DFT results

amorphous-phase Ga2O3, O atom (of a hydroxyl; neighbours Ga at 1.84 Å (which has 4 O), Ga at 1.87 Å (5 O); H at 1.006 Å; 1.01 Å from the defect) at interstitial H (charge +1; as a hydroxyl; nearest metals Ga at 2.3 Å, Ga at 2.4 Å, Ga at 2.4 Å, Ga at 2.8 Å and Ga at 3.0 Å) | r2SCAN with a full core hole (remark: such values missed their lab check; a learned potential made the glass) | O K-edge XAS onset shift vs. the same atom in the defect-free structure 2.36 eV | O K-edge NEXAFS centroid shift referenced to the same atom without the defect 1.26 eV
InGaZnO4 quenched into the amorphous state at 3 K ps⁻¹, O atom (neighbours Ga at 1.88 Å (which has 4 O), Ga at 1.94 Å (4 O), Zn at 2.18 Å (4 O), In at 2.31 Å (5 O); 2.68 Å from the defect) at an O vacancy (charge +2; the missing O was bonded to 1 In, 2 Ga and 1 Zn; nearest metals In at 2.2 Å, Zn at 2.4 Å, Ga at 2.5 Å, Ga at 2.8 Å and In at 3.1 Å) | r2SCAN with half a core hole (remark: such values missed their lab check; a learned potential made the glass) | O K-edge XAS onset shift vs. the same atom in the defect-free structure -0.07 eV | O K-edge NEXAFS centroid shift referenced to the same atom without the defect -0.04 eV
amorphous In-Ga-Zn oxide (In:Ga:Zn = 10:1:1), O atom (neighbours In at 2.09 Å (which has 5 O), In at 2.15 Å (5 O), In at 2.31 Å (5 O), In at 2.51 Å (5 O); 2.47 Å from the defect) at an O vacancy (charge +2; the missing O was bonded to 4 In; nearest metals In at 2.2 Å, In at 2.5 Å, In at 2.6 Å, In at 2.6 Å and In at 3.7 Å) | r2SCAN with half a core hole (remark: such values missed their lab check; a learned potential made the glass) | O K-edge XAS onset shift vs. the same atom in the defect-free structure -0.36 eV | O K-edge NEXAFS centroid shift referenced to the same atom without the defect -0.34 eV
amorphous-phase In2O3, O atom (neighbours In at 2.08 Å (which has 4 O), In at 2.19 Å (4 O), In at 2.24 Å (5 O), In at 2.29 Å (7 O); 2.55 Å from the defect) at an O vacancy (charge 0; the missing O was bonded to 3 In; nearest metals In at 1.8 Å, In at 1.8 Å, In at 2.5 Å, In at 3.4 Å and In at 3.7 Å) | r2SCAN with a full core hole (remark: such values missed their lab check; a learned potential made the glass) | O K-edge XAS onset shift vs. the same atom in the defect-free structure -0.65 eV | O K-edge NEXAFS centroid shift referenced to the same atom without the defect -0.16 eV
amorphous In-Zn mixed oxide with a molar In-to-Zn ratio of 1:3, O atom (of a hydroxyl; neighbours Zn at 1.97 Å (which has 5 O), In at 2.10 Å (6 O); H at 1.011 Å; 1.01 Å from the defect) at interstitial H (charge +1; as a hydroxyl; nearest metals Zn at 2.3 Å, In at 2.5 Å, Zn at 2.7 Å, Zn at 2.7 Å and Zn at 2.8 Å) | r2SCAN with a full core hole (remark: such values missed their lab check; a learned potential made the glass; includes a lasting rearrangement of the glass) | O K-edge XAS onset shift vs. the same atom in the defect-free structure 1.26 eV | O K-edge NEXAFS centroid shift referenced to the same atom without the defect 1.33 eV
amorphous In-Ga mixed oxide with a molar In-to-Ga ratio of 3:1, O atom (neighbours Ga at 1.80 Å (which has 4 O), In at 2.16 Å (6 O), In at 2.18 Å (5 O); 2.98 Å from the defect) at an O vacancy (charge +2; the missing O was bonded to 2 In and 1 Ga; nearest metals In at 2.5 Å, In at 2.6 Å, Ga at 2.9 Å, Ga at 3.1 Å and In at 3.5 Å) | LAK with a full core hole on r2SCAN geometries (remark: such values missed their lab check; a learned potential made the glass) | O K-edge XAS onset shift vs. the same atom in the defect-free structure -0.28 eV | O K-edge NEXAFS centroid shift referenced to the same atom without the defect 0.06 eV
amorphous In-Ga-Zn-O (In:Ga:Zn = 5:1:3), O atom (of a hydroxyl; neighbours In at 2.18 Å (which has 6 O), In at 2.19 Å (6 O), In at 2.27 Å (5 O); H at 0.984 Å; 0.98 Å from the defect) at interstitial H (charge +1; as a hydroxyl; nearest metals In at 2.3 Å, In at 2.5 Å, In at 2.6 Å, Ga at 2.6 Å and In at 3.2 Å) | LAK with a full core hole on r2SCAN geometries (remark: such values missed their lab check; a learned potential made the glass) | O K-edge XAS onset shift vs. the same atom in the defect-free structure 2.35 eV | O K-edge NEXAFS centroid shift referenced to the same atom without the defect 0.97 eV
amorphous In-Ga-Zn oxide (In:Ga:Zn = 3:1:2), O atom (of a hydroxyl; neighbours Zn at 2.01 Å (which has 5 O), Zn at 2.04 Å (4 O), Zn at 2.08 Å (5 O); H at 1.007 Å; 1.01 Å from the defect) at interstitial H (charge +1; as a hydroxyl; nearest metals Zn at 2.3 Å, Zn at 2.3 Å, Zn at 2.5 Å, In at 2.6 Å and In at 2.7 Å) | LAK with a full core hole on r2SCAN geometries (remark: such values missed their lab check; a learned potential made the glass) | O K-edge XAS onset shift vs. the same atom in the defect-free structure 1.67 eV | O K-edge NEXAFS centroid shift referenced to the same atom without the defect 0.88 eV
amorphous In-Ga-Zn-O (In:Ga:Zn = 5:1:6), O atom (neighbours Ga at 1.97 Å (which has 5 O), Zn at 2.06 Å (5 O), In at 2.11 Å (5 O), In at 2.24 Å (6 O); 2.59 Å from the defect) at an O vacancy (charge 0; the missing O was bonded to 3 In and 1 Zn; nearest metals In at 1.5 Å, Zn at 1.8 Å, In at 2.3 Å, In at 2.9 Å and Zn at 3.3 Å) | r2SCAN with half a core hole (remark: such values missed their lab check; a learned potential made the glass) | O K-edge XAS onset shift vs. the same atom in the defect-free structure -0.52 eV | O K-edge NEXAFS centroid shift referenced to the same atom without the defect -0.27 eV
amorphous In-Ga-Zn-O (In:Ga:Zn = 1:1:2), O atom (neighbours Ga at 1.86 Å (which has 4 O), Zn at 1.91 Å (4 O), In at 2.13 Å (3 O); 3.41 Å from the defect) at an O vacancy (charge 0; the missing O was bonded to 1 In, 1 Ga and 2 Zn; nearest metals In at 1.5 Å, Zn at 2.2 Å, Zn at 2.3 Å, Ga at 2.7 Å and Zn at 3.5 Å) | r2SCAN with a full core hole (remark: such values missed their lab check; a learned potential made the glass) | O K-edge XAS onset shift vs. the same atom in the defect-free structure 0.80 eV | O K-edge NEXAFS centroid shift referenced to the same atom without the defect 0.01 eV
amorphous In-Ga-Zn-O (In:Ga:Zn = 1:1:4), O atom (neighbours Ga at 1.89 Å (which has 4 O), Zn at 1.96 Å (4 O), Zn at 2.04 Å (4 O), Zn at 2.09 Å (5 O); 2.46 Å from the defect) at an O vacancy (charge +2; the missing O was bonded to 1 In and 3 Zn; nearest metals Zn at 2.0 Å, Zn at 2.3 Å, In at 2.4 Å, Zn at 2.6 Å and Zn at 3.3 Å) | LAK with a full core hole on r2SCAN geometries (remark: such values missed their lab check; a learned potential made the glass) | O K-edge XAS onset shift vs. the same atom in the defect-free structure 0.36 eV | O K-edge NEXAFS centroid shift referenced to the same atom without the defect -0.29 eV
amorphous In-Ga-Zn-O (In:Ga:Zn = 3:1:1), O atom (neighbours In at 2.01 Å (which has 5 O), In at 2.07 Å (5 O), In at 2.08 Å (6 O); 2.83 Å from the defect) at an O vacancy (charge 0; the missing O was bonded to 3 In; nearest metals In at 1.7 Å, In at 1.8 Å, In at 2.2 Å, In at 3.2 Å and Ga at 3.6 Å) | r2SCAN with a full core hole (remark: such values missed their lab check; a learned potential made the glass) | O K-edge XAS onset shift vs. the same atom in the defect-free structure -0.31 eV | O K-edge NEXAFS centroid shift referenced to the same atom without the defect 0.06 eV
amorphous In-Ga-Zn oxide (In:Ga:Zn = 1:2:1), O atom (of a hydroxyl; neighbours Ga at 1.87 Å (which has 4 O), In at 2.13 Å (5 O); H at 1.001 Å; 1.0 Å from the defect) at interstitial H (charge +1; as a hydroxyl; nearest metals In at 2.5 Å, Ga at 2.5 Å, In at 2.6 Å, Ga at 3.0 Å and Ga at 3.0 Å) | r2SCAN with half a core hole (remark: such values missed their lab check; a learned potential made the glass; includes a lasting rearrangement of the glass) | O K-edge XAS onset shift vs. the same atom in the defect-free structure 1.31 eV | O K-edge NEXAFS centroid shift referenced to the same atom without the defect 1.41 eV
amorphous In-Ga-Zn-O (In:Ga:Zn = 1:3:2), O atom (neighbours Ga at 1.85 Å (which has 4 O), In at 2.14 Å (4 O), Zn at 2.14 Å (4 O), Zn at 2.16 Å (5 O); 2.4 Å from the defect) at an O vacancy (charge +2; the missing O was bonded to 1 In, 1 Ga and 2 Zn; nearest metals In at 2.4 Å, Zn at 2.5 Å, Zn at 2.8 Å, Ga at 3.0 Å and Ga at 3.3 Å) | r2SCAN with a full core hole (remark: such values missed their lab check; a learned potential made the glass) | O K-edge XAS onset shift vs. the same atom in the defect-free structure 0.07 eV | O K-edge NEXAFS centroid shift referenced to the same atom without the defect -0.09 eV
amorphous In-Zn mixed oxide with a molar In-to-Zn ratio of 1:1, O atom (of a hydroxyl; neighbours Zn at 2.06 Å (which has 4 O), In at 2.28 Å (6 O), In at 2.29 Å (6 O); H at 0.972 Å; 0.97 Å from the defect) at interstitial H (charge +1; as a hydroxyl; nearest metals Zn at 2.5 Å, In at 2.6 Å, In at 2.6 Å, Zn at 2.6 Å and Zn at 2.9 Å) | r2SCAN with half a core hole (remark: such values missed their lab check; a learned potential made the glass; includes a lasting rearrangement of the glass) | O K-edge XAS onset shift vs. the same atom in the defect-free structure 2.11 eV | O K-edge NEXAFS centroid shift referenced to the same atom without the defect 1.18 eV
amorphous In-Ga mixed oxide with a molar In-to-Ga ratio of 1:1, O atom (neighbours Ga at 1.87 Å (which has 4 O), In at 2.15 Å (6 O), In at 2.19 Å (6 O); 3.26 Å from the defect) at an O vacancy (charge +2; the missing O was bonded to 1 In and 2 Ga; nearest metals Ga at 1.8 Å, In at 2.3 Å, Ga at 2.7 Å, Ga at 2.8 Å and In at 3.2 Å) | LAK with a full core hole on r2SCAN geometries (remark: such values missed their lab check; a learned potential made the glass; includes a lasting rearrangement of the glass) | O K-edge XAS onset shift vs. the same atom in the defect-free structure -1.14 eV | O K-edge NEXAFS centroid shift referenced to the same atom without the defect 0.36 eV
amorphous In-Ga-Zn oxide (In:Ga:Zn = 2:1:2), O atom (of a hydroxyl; neighbours Zn at 1.92 Å (which has 4 O), In at 2.18 Å (5 O); H at 0.990 Å; 0.99 Å from the defect) at interstitial H (charge +1; as a hydroxyl; nearest metals Zn at 2.4 Å, In at 2.5 Å, Ga at 2.5 Å, Ga at 2.5 Å and Zn at 2.6 Å) | LAK with a full core hole on r2SCAN geometries (remark: such values missed their lab check; a learned potential made the glass) | O K-edge XAS onset shift vs. the same atom in the defect-free structure 1.37 eV | O K-edge NEXAFS centroid shift referenced to the same atom without the defect 0.60 eV
amorphous In-Ga-Zn-O (In:Ga:Zn = 4:1:1), O atom (neighbours Ga at 1.94 Å (which has 5 O), Zn at 2.05 Å (4 O), In at 2.21 Å (5 O), In at 2.23 Å (6 O); 2.57 Å from the defect) at an O vacancy (charge +2; the missing O was bonded to 3 In and 1 Zn; nearest metals Zn at 2.1 Å, In at 2.4 Å, In at 2.7 Å, In at 2.8 Å and Ga at 3.2 Å) | LAK with a full core hole on r2SCAN geometries (remark: such values missed their lab check; a learned potential made the glass; includes a lasting rearrangement of the glass) | O K-edge XAS onset shift vs. the same atom in the defect-free structure -0.16 eV | O K-edge NEXAFS centroid shift referenced to the same atom without the defect 0.01 eV
amorphous In-Ga-Zn-O (In:Ga:Zn = 2:1:1), O atom (neighbours In at 2.08 Å (which has 5 O), In at 2.13 Å (6 O), In at 2.16 Å (5 O); 2.86 Å from the defect) at an O vacancy (charge 0; the missing O was bonded to 2 In and 2 Zn; nearest metals Zn at 1.6 Å, Zn at 1.9 Å, In at 2.1 Å, In at 2.5 Å and Ga at 3.4 Å) | r2SCAN with a full core hole (remark: such values missed their lab check; a learned potential made the glass) | O K-edge XAS onset shift vs. the same atom in the defect-free structure -0.33 eV | O K-edge NEXAFS centroid shift referenced to the same atom without the defect -0.07 eV
amorphous In-Ga-Zn-O (In:Ga:Zn = 4:2:3), O atom (of a hydroxyl; neighbours In at 2.08 Å (which has 6 O), In at 2.18 Å (5 O), Zn at 2.27 Å (5 O); H at 1.010 Å; 1.01 Å from the defect) at interstitial H (charge +1; as a hydroxyl; nearest metals Zn at 2.5 Å, Zn at 2.5 Å, In at 2.5 Å, Ga at 2.8 Å and Ga at 2.8 Å) | LAK with a full core hole on r2SCAN geometries (remark: such values missed their lab check; a learned potential made the glass) | O K-edge XAS onset shift vs. the same atom in the defect-free structure 1.27 eV | O K-edge NEXAFS centroid shift referenced to the same atom without the defect 1.22 eV